When GeS2 (Fdd2, no. 43) (+1.6% uniaxial deformation along [010], cell otherwise fixed) is calculated with PET-OMAD-S (machine-learned potential) (remark: without LO-TO splitting), the highest optical phonon frequency at Γ is 422 cm^-1.